Crystal  Symmetry  System  Method  Atomic volume [Å³ per atom]
monoclinic YInGaN3  C2/m  at 6 GPa  PBEsol  11.9